PBE predicts that ThCr2Si2-type PrCo2Si2 (space group I4/mmm) has a volume of 15.8 Å³/atom.